Computed values

At the r2SCAN ΔSCF level, a Ga atom (neighbours O at 1.83, 1.84 and 1.84 Å; H at 1.60 Å; nearest metal Zn at 2.94 Å; 1.6 Å from the defect) at an O vacancy holding one H (charge -1; as H on metal; the missing O was bonded to 1 Ga and 3 Zn; nearest metals Ga at 1.7 Å, Zn at 1.8 Å, Zn at 2.1 Å, Ga at 3.7 Å and In at 3.7 Å) in a-InGaZnO4 (low density, 4.75 g/cc) (remark: not checked against measurements; a learned potential made the glass; it may ionize in a larger cell; metals trap two of the electrons, and in HSE06 such forms are almost never as stable as charge +1; without the cell's charged background, about 0.2 eV higher per unit of positive charge) shows a gallium 2p core-level binding energy minus its mean value in the film without defects of 0.09 eV.
At the r2SCAN ΔSCF level, a Ga atom (neighbours O at 1.82, 1.90, 1.99, 2.00 and 2.01 Å; nearest metal Ga at 2.89 Å; 2.43 Å from the defect) at interstitial H (charge +1; as a hydroxyl; nearest metals Ga at 2.4 Å, Ga at 2.5 Å, Ga at 2.6 Å, Ga at 2.6 Å and Ga at 2.7 Å) in amorphous Ga2O3 (remark: not checked against measurements; a learned potential made the glass; without the cell's charged background, about 0.2 eV higher per unit of positive charge) shows a gallium 2p core-level binding energy minus its mean value in the film without defects of 0.40 eV.